Simulation summary

r2SCAN predicts that H interstitial defect in a low-density amorphous InGaZnO$_4$ network (4.75 g cm⁻³) (charge -1, with H bonded to Ga at 1.54 Å, and 2.89 Å from the nearest O) (remark: a learned potential made the glass; this method's wavenumbers just missed their lab check) has a highest harmonic vibrational frequency of H of 1964 1/cm and a H Bader charge of -0.37 e.